Computed values

Crystal	Space group	Case	Theory	Remark	Result
Li₅InO₄	P2/m	-	GW (G0W0@r2SCAN)	-	calculated minimum direct band gap 5.863 eV
In₇P₂As₂Sb₃	R3m	-2.4% uniaxial strain along [0001]	PET-OMat-S (machine-learned potential)	-	energy relative to the unstrained structure 4.378 meV/atom; uniaxial normal stress (compression negative) -1.825 GPa
GaAl₂As₃	C222	-	DFT (r2SCAN)	without LO-TO splitting	highest phonon wavenumber at q = 0 (without LO–TO splitting) 386 cm⁻¹
Ca₂PdZnP₂	P-6m2	-	DFT (PBEsol)	-	D(E) averaged from about 0.2 eV below to about 0.2 eV above E_F 0.442 states/eV per atom; VRH shear modulus G 31.72 GPa; isotropic Young's modulus in the Voigt–Reuss–Hill (VRH) scheme 82.29 GPa; second-order elastic constant C11 142.3 GPa; second-order elastic constant C12 71.39 GPa; second-order elastic constant C13 42.16 GPa
Co₅Al₄Si	P4/mmm	-	AM05	-	D(E) averaged from about 0.2 eV below to about 0.2 eV above E_F 0.623 states/eV per atom; spin polarization near the Fermi level 9.08 %; largest atomic spin magnetic moment 0.341 μ_B
NiAl4	R-3m	-	PBEsol+SOC	-	D(E) averaged from about 0.2 eV below to about 0.2 eV above E_F 0.373 states/eV per atom
InPS₃Se	P1	-	HISS	-	calculated bandgap 3.60 eV
CsPdO₆Br	P312	on the lattice of CsPdO6I	hybrid DFT (HSE06)	-	average nearest-neighbor distance ⟨d_NN⟩ 1.968 Å; average distance from the Br site to its 6 nearest neighbors 1.799 Å